Computed values

ordered Hf0.5Zr0.5O2 [Pc], S_{O}, polar orthorhombic phase, Hf and Zr in alternate (001) planes, charge +1, spin 1/2, on the O site with 2 Hf and 1 Zr at a mean 2.11 Å, about C1 symmetry, nucleus: Zr with 6 O at 2.03 to 2.35 Å and 1 S at 2.50 Å, 2.5 Å from the atom with the most spin by r2SCAN on HSE06 geometries (remark: this charge is never the stable one) => ⁹¹Zr nuclear quadrupole coupling constant (NQCC) -36.6 MHz, spin-up minus spin-down electron count in the atom's Voronoi cell -0.007 electrons